Simulation summary

According to MS-B86bl, Ti$_{2}$Nb$_{2}$C$_{3}$ [I4/mmm] (constrained to the Ti$_{2}$W$_{2}$C$_{3}$ lattice) has a density of states within about 0.2 eV of the Fermi level of 0.530 states/eV per atom.

According to HSE06, RbNaMg$_{2}$As$_{2}$ [P4mm] has a calculated smallest direct gap of 1.490 eV, a shear modulus (Hill average) of 14.88 GPa, a Young's modulus (Hill average) of 36.55 GPa, an elastic constant C11 of 70.58 GPa, an elastic constant C12 of 5.08 GPa and an elastic constant C13 of 12.42 GPa.

At the HSE06 level, TiNbNi$_{8}$Ga$_{2}$ [P$\bar{1}$] shows an energy of mixing from TiNi4Ga and NbNi4Ga in the C2/m structure of 0.840 meV/atom.

According to PET-OMAD-S+D3(BJ) (machine-learned potential), Zr$_{3}$SSe$_{5}$ [P3m1] (at 2 gigapascals) has a volume of 21 Å³/atom.

According to r2SCAN, LaRu2GeP [I4mm] has a volume of 18 Å³/atom.

According to WC, BaAu$_{2}$Sn [R$\bar{3}$m] has a formation energy of -0.6 eV/atom.

At the r2SCAN+SOC level, Mg$_{2}$LaZn$_{2}$ [I4/mmm] (-3% biaxial strain parallel to (110), zero out-of-plane strain) shows a density of states within about 0.2 eV of the Fermi level of 0.796 states/eV per atom, an energy relative to the unstrained cell of 17.51 meV/atom and a mean in-plane stress, positive in tension of -4.316 GPa.

According to optB88-vdW, Cu3Au-type VIr$_{3}$ (remark: without LO-TO splitting) has a highest zone-center phonon frequency of 176 cm-1.

According to PET-MAD-S 1.6 (machine-learned potential), HfIrCu [Cmcm] has a bulk modulus of 184 GPa.

According to HSE06, InGa3NAs3 [Pm] (remark: without LO-TO splitting) has a highest zone-center phonon frequency of 557 cm-1.

According to PET-OMat-S (machine-learned potential), Ta$_{3}$Ti$_{2}$CN$_{4}$ [P$\bar{6}$m2] has a lowest optical phonon at the zone centre (negative if imaginary) of 68.66 cm⁻¹.

According to rSCAN, BaSe$_{2}$S [P$\bar{4}$2$_{1}$m] (uniaxially strained by -2% along [100]) has a volume of 28 Å³/atom.

At the r2SCAN level, InGa3P3As [P3m1] (remark: without LO-TO splitting) shows a highest zone-center phonon frequency of 379 cm-1.

At the PBEsol level, ordered Ge$_{0.5}$Si$_{0.5}$C [R3m] (uniaxially strained by +0.5% along [0001]) shows a lowest optical phonon at the zone centre (negative if imaginary) of 164.8 cm⁻¹, a mean lattice thermal conductivity at 300 K of 184.8 W/(m K), a lattice thermal conductivity across the c axis at 300 K of 211.6 W/(m K), a lattice thermal conductivity along the c axis at 300 K of 131.1 W/(m K) and a mean lattice thermal conductivity at 300 K with a single isotope of each element of 235.7 W/(m K).

According to PBEsol, MgVN$_{2}$ [R$\bar{3}$m] has a volume of 9 Å³/atom.

According to r2SCAN+SOC, SrLaAuS$_{3}$ [Cmcm] has a formation energy of -1.8 eV/atom.

According to MACE-MPA-0 (machine-learned potential), BaH2CdO2Cl2 [P3m1] has a formation energy of -1.7 eV/atom.

According to LDA, YGaSi$_{2}$ [P4/mmm] (constrained to the YGaAl$_{2}$ lattice) (remark: doubtful) has a mean Fermi velocity of 6.902 10⁵ m/s.

At the r2SCAN+D3(BJ) level, PtNO$_{2}$F$_{6}$ [Cmmm] shows a density of states within about 0.2 eV of the Fermi level of 0.540 states/eV per atom, a spin polarisation near the Fermi level of -93.77 % and a largest spin moment on one atom of 0.424 μB.

At the HSE06 level, SrCaSn [F$\bar{4}$3m] (remark: without LO-TO splitting) shows a highest zone-center phonon frequency of 150 cm-1.

At the r2SCAN+D3(BJ) level, W2AlC [P63/mmc] (-1.5% biaxial strain in the (10-10) plane) shows a density of states within about 0.2 eV of the Fermi level of 0.617 states/eV per atom, an energy relative to the unstrained cell of 6.922 meV/atom and a mean in-plane stress, positive in tension of -5.601 GPa.

According to MACE-MPA-0 (machine-learned potential), SrCaAg$_{2}$Au$_{2}$Si$_{4}$ [C222] has a shear modulus (Hill average) of 34.33 GPa, a Young's modulus (Hill average) of 90.11 GPa, a Poisson's ratio (Hill average) of 0.312, a longitudinal speed of sound in a polycrystal of 4.218 km/s, a transverse speed of sound in a polycrystal of 2.203 km/s and an elastic Debye temperature of 270.6 K.

According to HSE12, Al$_{2}$Cu [C2/c] has a calculated band gap of 0.0 eV. In the lab, Al2Cu (Al2Cu type, I4/mcm) shows a band gap of 0 eV (a metal, no gap).

According to OFR2, Ti2N [Cmcm] has a density of states within about 0.2 eV of the Fermi level of 0.475 states/eV per atom.

At the PET-MAD-S 1.6 (machine-learned potential) level, BaN$_{6}$ [Fddd] (remark: without LO-TO splitting) shows a highest zone-center phonon frequency of 2174 cm-1.

According to PBEsol, Sc$_{2}$AsPSe$_{6}$Te$_{2}$ [P1] (remark: doubtful) has a static dielectric constant of 27.

According to LDA+SOC, Ta$_{10}$CoIr [C2/m] has a density of states within about 0.4 eV of the Fermi level of 0.798 states/eV per atom, a largest spin moment on one atom of 0.427 μB and a largest orbital moment on one atom, in size of 0.067 μB.

According to HSE06, Nb$_{5}$Fe [Cmmm] has a density of states within about 0.2 eV of the Fermi level of 0.581 states/eV per atom.

According to SevenNet-0 (machine-learned potential), ordered Sc$_{0.5}$In$_{0.5}$N [P4/nmm] has a shear modulus (Hill average) of 91.49 GPa, a Young's modulus (Hill average) of 234.8 GPa, an elastic constant C11 of 323.9 GPa, an elastic constant C12 of 101.0 GPa, an elastic constant C13 of 131.1 GPa and an elastic constant C33 of 253.7 GPa.

At the TASK level, ordered In$_{0.5}$Al$_{0.5}$Bi [P$\bar{4}$m2] (constrained to the InAlSb$_{2}$ lattice) (remark: doubtful: so small a gap may close between the k-points) shows a calculated band gap of 0.1 eV.

At the HSEsol+SOC level, AlNiCu$_{4}$ [P4/mmm] shows a calculated band gap of 0.0 eV.

At the PBEsol level, CuIn2AsSe2 [I-4m2] shows a lowest optical phonon at the zone centre (negative if imaginary) of 42.07 cm⁻¹.